DFT results

At the MACE-MPA-0 (machine-learned potential) level, ordered Sn1.5Si1.5N4 in #166 shows a mean atomic volume of 10.9 A^3/atom.
According to PBEsol, Cd5MgS6 in #8 (-3.6% (010) biaxial strain) has a mean atomic volume of 23.5 A^3/atom.
According to HSE06, CaF2 in #136 has a calculated VBM–CBM gap of 8.98 eV. In the lab, CaF2 (fluorite, Fm-3m) shows a band gap of 12.0 eV.
According to PBEsol, Au2BaSn2 in #139 (sheared by +1.5% between the [110] and [001] axes) has a N(E) within ~0.2 eV of EF of 0.455 states/eV per atom, an E_strained − E_unstrained of 0.493 meV/atom and a shear stress of 0.431 GPa.